Compound & Space group & Case & Theory & Remark & Result \\
\hline
2H-BaMnO$_{3}$ & P6$_{3}$/mmc & - & PBEsol & not the ground state & E$_{f}$ -2.3 eV/atom \\
HfB$_{2}$ & Cmmm & - & r²SCAN & - & near-Fermi-level density of states (DOS, window half-width ≈ 0.4 eV) 0.089 states/eV per atom \\
Be3MgO4 & I-42m & Cu substituting for Mg, 1 in 8 & r²SCAN & - & substitutional energy 4.8 eV \\
MgCdSTe(11$\bar{2}$0) & P3m1 & thickness t = 8.6 Å & PBEsol+D3(BJ) & doubtful: it includes the strain energy of another functional's geometry & surface energy σ 0.5 J m⁻² \\